tetragonal Ta-Nb-Pt compound Ta$_4$Nb$_3$Pt (No. 123) by r²SCAN -> spectral reflectance R(λ) at 450 nm 56 %, spectral reflectance R(λ) at 550 nm 61 %, spectral reflectance R(λ) at 633 nm 62 %, spectral reflectance R(λ) at 650 nm 62 %
orthorhombic YMgSi$_2$ (yttrium magnesium silicide) (No. 62) by r²SCAN -> ω$_p$ 3.01 eV, square root of the mean-square Fermi velocity 5.29 ×10⁵ m/s, interconnect figure of merit ρλ 29.9 ×10⁻¹⁶ Ω m², minimum unscreened plasma frequency 1.88 eV, maximum plasma frequency 4.37 eV, best-axis ρλ 15.4 ×10⁻¹⁶ Ω m²
Li2HgMnCl6 (R3) by r2SCAN+U shifted to the HSE06 gap -> direct absorption edge (α = 1 μm⁻¹) 3.66 eV, calculated absorption onset energy minus bandgap 0.42 eV, direct absorption edge (α = 10 μm⁻¹) 3.85 eV, optical absorption coefficient for vertical transitions at a wavelength of 589 nm 0.00 per μm, limiting efficiency of a 0.5-micrometre-thick solar cell based on the direct absorption spectrum 0.9 %
orthorhombic Na$_2$YCl$_5$ (sodium yttrium chloride) (No. 63) by r2SCAN + spin-orbit coupling -> VB spin splitting 0.00 meV, k-linear spin-splitting coefficient of the valence band 0.00 eV Å, spin-orbit-induced spin splitting in the conduction band 0.00 meV, spin-splitting coefficient α for conduction electrons 0.00 eV Å
VO2 (C2/c) by HSE -> calculated band gap 2.3 eV; vs experiment: VO2 (phase not stated): band gap 0.61 eV (semiconducting phase, from analysis of transport data, electrical measurements)
La2MnIr4Si3 (P-4m2) by r²SCAN (remark: metallic, and in good metals electrons carry most of the heat) -> B/G 2.77, longitudinal sound velocity 4.71 km s⁻¹, S-wave velocity V$_S$ 2.33 km s⁻¹, average sound speed v$_{avg}$ 2.61 km s⁻¹, Θ$_D$ 298 K, minimum lattice thermal conductivity κ$_{min}$ 0.76 W/mK
Nb2V4Si3C3 (C2/c) by r²SCAN -> ⟨V$_{Bader}$⟩(Nb) 12.6 Å³, ⟨V$_{Bader}$⟩(V) 8.8 Å³, ⟨V$_{Bader}$⟩(Si) 17.1 Å³, ⟨V$_{Bader}$⟩(C) 10.6 Å³
Cs3WF6 (P4/mnc) by r2SCAN+U -> W atomic magnetic moment μ(W) 1.52 μB